Calculated properties

HgIn₄Se₉Zn₂ (C2, No. 5), ion: Zn, by: vacancy, directions: 1 by a search for hops corrected in HSE06 (with a learned potential, which alone relaxed some or all structures) → migration barrier for Zn by vacancies along the easiest path, by HSE06 0.75 eV